First-principles data

Compound & Space group & Theory & Calculated band gap [eV] & observed \\
\hline
ordered In$_{0.5}$Al$_{0.5}$N & Pmc2$_1$, No. 26 & HSE06 hybrid DFT & 2.5 & In0.5Al0.5N (alloy, wurtzite, P63mc): optical gap 2.56 eV (film, sputtered on sapphire, degenerate n-type 10^20-10^21 cm-3, Burstein-Moss shifted) \\
BiF5 & I4/mcm & HSE06 hybrid DFT & 0.0 & - \\
plumbous iodide & P31c, No. 159 & DFT (PBE) & 2.2 & PbI2 (P-3m1): band gap 2.3 eV \\
CaHgO$_2$ & R-3m, No. 166 & G0W0 with spin-orbit coupling & 4.3 & - \\
Rb$_2$Ag$_2$SiTe$_4$ & Ccce, No. 68 & HSE06 hybrid DFT & 1.9 & - \\
Rb5Au3S4 & C2 & HSE06 hybrid DFT & 3.3 & - \\
CsLuO2 & R-3m & r2SCANh & 3.6 & - \\
Mn$_3$O(CN$_2$)$_2$ & P-3m1, No. 164 & r2SCAN meta-GGA & 1.9 & - \\